compound	space group	system	method	result
NO2Zr8	P-3m1	(10-10) surface, film thickness 11.7 Å	DFT (r2SCAN)	nearest-neighbor distance averaged over all atoms 2.115 Å; slab thickness between the outermost nuclei 9.970 Å; shortest interatomic distance d_min 2.080 Å
BaAuGe	P-6m2	(11-20) surface, 11.1 Å film	DFT (LDA)	E_vac − EF 3.0 eV